Computed values

The recoil ejection of H2O from the surface of rearranged form of bare monoclinic HfO2(001), then modified (added HCl: 11.4 per nm²) (single trajectory, recoil energy 1.796 eV, whole H₂O group kicked along the outward surface normal, 1 O–Hf bond to the surface, group's O atom 2.31 Å below the topmost atom, 1.06 nm² cell, 0 K) was studied in r2SCAN molecular dynamics (remark: may be off, as the trajectory didn't conserve energy well), where its restoring force on H₂O at 161.8 fs equals 0.06 eV/Å. The etch step (*O)3Si(OSi(CH3)3) + HF(g) + HF(g) → (*O)2SiF(OSi(CH3)3) + *OH + HF(g) (HF breaking the Si-O back bond, with a second HF as the proton's relay) on amorphous SiO₂ carrying 2.1 O-bound trimethylsilyl groups and 2.1 OH on each square nanometer (reacting Si initially has O nearest neighbors at 1.60, 1.60, 1.66 and 1.66 Å and loses its bond to the one at 1.66 Å, 1.45 nm² cell) was studied in HSE06-D3(BJ)//r2SCAN+rVV10 with a CCSD(T) cluster correction (remark: not checked against measurements; a better way to the gas may need less; one patch of a glass that a learned potential made; one site of one small amorphous model; the reference surface relaxed to a lower form), where its energy required to desorb the volatile reaction product equals 0.49 eV. Within binary-encounter-Bethe (BEB) theory on Hartree-Fock orbitals with an ωB97M-V threshold, gaseous Zr(SH) (name: (sulfanyl)zirconium) (remark: not checked against measurements; a ground state's spin is unsure) is found to have a total electron impact ionisation cross-section at 8 eV of 1.03 Å², a total electron impact ionisation cross-section at 10 eV of 2.33 Å², a total electron impact ionisation cross-section at 12 eV of 3.94 Å², a total electron impact ionisation cross-section at 15 eV of 6.01 Å², a total electron impact ionisation cross-section at 20 eV of 8.51 Å² and a total electron impact ionisation cross-section at 30 eV of 10.9 Å². CH₃OH* dissociation into CH₃* and OH* on Ir(211) with 9.1 preadsorbed CO per nm² (lateral cell area: 1.09 nm²) was studied in harmonic transition-state theory on optB88-vdW//rev-vdW-DF2 (remark: the same calculation in rev-vdW-DF2 missed its lab check on clean surfaces' barriers; only an estimate, as no saddle converged), where its decadic logarithm of the forward rate coefficient in s⁻¹ at 200 °C equals -6.5, its decadic logarithm of the forward rate coefficient in s⁻¹ at 300 °C equals -3.3, its decadic logarithm of the forward rate coefficient in s⁻¹ at 400 °C equals -1.0, its log10 of the backward rate constant in site⁻¹ s⁻¹ at 300 °C and unit coverages equals 0.7 and its log10 of the unblocked reaction probability per gas-surface encounter at 300 °C (no blocking by the layer) equals -14.4. Within LAK on r2SCAN geometries, an O atom (bonded to 3 In and 1 Zn; 2.63 Å from the defect) at an O vacancy holding two H (charge 0; as two H on metals; the missing O was bonded to 3 In and 1 Ga; nearest metals Ga at 1.8 Å, In at 2.3 Å, In at 2.4 Å, In at 2.5 Å and In at 3.6 Å) in amorphous In-Ga-Zn-O (In:Ga:Zn = 10:1:1) (remark: such values missed their lab check; a learned potential made the glass; includes a lasting rearrangement of the glass) is found to have a nuclear quadrupole coupling constant C_Q of ¹⁷O of 1.62 MHz. Within DD-PBE0 on HSE06 geometries, a complex of an As vacancy and Zn on the Ga site (V_As–Zn_Ga) in zinc-blende gallium arsenide (F4̄3m) (charge -1, spin 1/2, about Cs symmetry, nucleus: Ga with 4 As at 2.45 to 2.46 Å, 4.15 Å from the atom with the most spin) (remark: this charge is never the stable one; the isotropic part lacks core polarization) is found to have an isotropic hyperfine parameter a(⁶⁹Ga) of 127 MHz and an anisotropic part (A∥ − a_iso)/2 of the ⁶⁹Ga hyperfine interaction of 5.26 MHz. Within detailed balance with unit sticking on RPBE//rev-vdW-DF2, H2O adsorbed on Al/Ru-terminated RuAl(110) (remark: the same calculation in rev-vdW-DF2 missed its lab check on binding energies) is found to have a base-10 logarithm of the desorption rate constant in s⁻¹ at 200 °C of 13.6, a base-10 logarithm of the desorption rate constant in s⁻¹ at 300 °C of 13.7 and a base-10 logarithm of the desorption rate constant in s⁻¹ at 400 °C of 13.8. Within ωB97M-V//r2SCAN+rVV10, the reaction Zr* + 4 F* + 2 N2H4(g) → Zr vacancy + ZrF4(N2H4)2(g) at a top Zr atom (originally bonded to 6 F) on β-ZrF4(100) (1.54 nm² cell) (remark: not checked against measurements) is found to have an overall reaction energy per atom removed of 1.30 eV. Within DD-PBE0 on HSE06 geometries, S on N's site next to a vacancy of N in wurtzite AlN (P63mc) (charge +1, spin 1/2, about C1 symmetry) is found to have a N↑ − N↓ summed over all Al atoms of 0.71 electrons, a N↑ − N↓ summed over all N atoms of 0.28 electrons and a N↑ − N↓ summed over all S atoms of 0.01 electrons. Within DFT (r2SCAN), B on Si's site next to vanadium (V, which isn't a vacancy) on Si's site in 4H-SiC (P63mc) (in its lowest form at each charge) (remark: not checked against measurements) is found to have a lowest diagonal component of the elastic dipole tensor in its principal axes, for charge state -1 and a Fermi level at the valence band edge (positive if it swells the crystal) of -5.3 eV, a second-largest principal value of the elastic dipole tensor P_ij at q = -1 with the Fermi level at the valence band edge (positive sign for expansion) of -4.0 eV and a P_1 in the -1 charge state for E_F = E_v (elastic dipole principal values ordered P_1 ≥ P_2 ≥ P_3, positive for dilatation of the crystal) of -2.0 eV. Ge_i at the core of the undissociated 60° dislocation in Si (silicon) (Fd3̄m) (Burgers vector 1/2⟨110⟩, line along ⟨110⟩, glide plane (111), core structure: glide set, with a 5/7 ring and its core atoms paired along the line, one defect per 15.4 Å of line) was studied in HSE06 on r2SCAN geometries (remark: the same calculation in r2SCAN missed its lab check), where its binding energy to the dislocation (positive = attractive) for a mid-gap Fermi level, charge state 0 at the core and +2 in the bulk equals 2.33 eV and its binding energy to the dislocation in charge state 0 (positive = attractive) equals 2.43 eV. A Zr atom (in C7H12NZr; bonded to H, N and 5 C, and to 2 O of the surface) of the adsorbed product of the step O-Zr(C5H5)(NMe2)2* → O-ZrH(C5H5)(NMe2)* + MeN=CH2 (earlier: ZrCp(NMe2)3 binds at O-H and loses NMe2 as HNMe2) on ZrO₂(1̄11) (monoclinic, hydroxylated, bridging OH at 4.5 nm⁻²) (areal coverage of 0.75 per square nanometer) was studied in r2SCAN+rVV10 (remark: the product may have lower forms), where its r(Zr-H) equals 1.95 Å, its r(Zr-N) equals 2.21 Å, its length of the shortest zirconium–carbon bond equals 2.55 Å, its maximum Zr–C bond length equals 2.59 Å, its min. Zr-O bond length (to surface) equals 1.93 Å and its longest Zr–O bond length to the surface equals 2.14 Å.